Calculated properties

compound  symmetry  system  theory  arithmetic mean of the Voigt and Reuss shear moduli [GPa]  E<sub>Hill</sub> [GPa]  single-crystal elastic constant C11 [GPa]  single-crystal elastic constant C12 [GPa]  single-crystal elastic constant C13 [GPa]  single-crystal elastic constant C33 [GPa]
CrPt<sub>4</sub>AuP  P4/mmm  on the lattice of CrPt4CoP  PET-OMat-S (machine-learned potential)  80.26  222.6  407.0  317.5  259.0  456.2